Formula & Space group & Case & Method & Calculated VBM–CBM gap [eV] & lab value \\
\hline
Pb$_{2}$AuCuS$_{2}$F$_{2}$ & P-4m2, #115 & - & LDA & 0.81 & - \\
KBiHf2O6 & R3 & - & MVS & 4.44 & - \\
CaK2I4 & C2/m & on the lattice of CaTl2I4 & GW (G₀W₀@r2SCAN) & 6.18 & - \\
CdClI & Cm, #8 & Cm order with 50% unlike pairs & HSE06+D3 & 3.07 & - \\
KBiSSe & R3m & R3m order with 33% unlike pairs & HSE06 & 1.95 & - \\
CuLi2IrH6 & P-3m1 & - & DSH & 3.81 & - \\
Ge$_{5}$Si$_{5}$C$_{2}$ & Cm, #8 & +2.4% uniaxial strain along [010], other dimensions held & PBEsol & 0.00 & - \\
Mg$_{2}$HfZrN$_{4}$ & P2/m, #10 & -1% biaxial strain in the (001) plane & MGGAC & 1.69 & - \\
BaLaFeNbO$_{6}$ & I-4, #82 & - & vdW-DF2 & 0.00 & - \\
V$_{7}$Rh & I4/mmm, #139 & -2% biaxial strain in the (001) plane & r2SCAN & 0.00 & - \\
AlSbSe & Cm, #8 & - & HSE06 & 1.71 & - \\
Li2Ta2Se3S & P3m1 & - & PBEsol & 0.62 & - \\
ZrCo$_{6}$Ge$_{4}$Si$_{2}$ & P-6m2, #187 & +3% biaxial strain in the (0001) plane & r2SCAN & 0.00 & - \\
HfNbRuNi & P4mm, #99 & - & PBEsol & 0.00 & - \\
SnSe & - & nanosheet, +1.5% biaxial strain in its plane & WC & 0.79 & - \\
CdLaAu$_{2}$Zn$_{2}$ & P-3m1, #164 & +0.75% uniaxial strain along [11-20] & PBEsol & 0.00 & - \\
NaHf$_{2}$Cl$_{6}$ & P-31m, #162 & - & r2SCAN & 0.00 & - \\
Li$_{2}$HfF$_{6}$ & P-31m, #162 & at 9 GPa & GW (G₀W₀@HSE06) & 12.73 & - \\
UCuP2 & I4/mmm & +1.5% biaxial strain in the (001) plane & r2SCAN & 0.00 & - \\
C$_{4}$Cl$_{4}$S$_{3}$ & P-1, #2 & -1.5% biaxial strain in the (001) plane & PBE0 & 3.91 & - \\
Ta$_{4}$RhFe$_{3}$ & P4/mmm, #123 & +0.75% shear strain between [100] and [001] & HSE06 & 0.00 & - \\
In$_{2}$ZrCl$_{6}$ & P-31m, #162 & at 4.5 GPa & TASK & 1.85 & - \\
AlB$_{3}$As$_{4}$ & R3m, #160 & +2% uniaxial strain along [1-100] & r2SCAN & 0.33 & - \\
Ni5Cu & P-6m2 & +0.75% biaxial strain in the (0001) plane & PBEsol+DMFT & 0.00 & - \\
Kr & Fm-3m & - & LDA (VWN) & 6.79 & Kr (solid, Fm-3m): band gap = 11.6 eV (single crystal) \\
Cs2BaCdAs2 & P-4m2 & - & B1WC & 0.82 & - \\
YAlTa2O8 & P2 & - & HSE06 & 5.28 & - \\
Mo4AuGeC2 & P-6m2 & -2.4% uniaxial strain along [11-20], other dimensions held & HSE06 & 0.00 & - \\
LiCd$_{2}$GaSe$_{3}$S & Cc, #9 & - & AM05 & 0.63 & - \\
RuCo$_{2}$Ni$_{2}$Si$_{10}$ & R3m, #160 & at 6 GPa & PBEsol & 0.00 & - \\
Rb$_{3}$RhH$_{6}$ & Fm-3m, #225 & - & HSEsol & 4.57 & - \\
H-type La$_{2}$Si$_{2}$O$_{7}$ & P-1, #2 & +1.6% uniaxial strain along [010] & HSE06 & 6.81 & - \\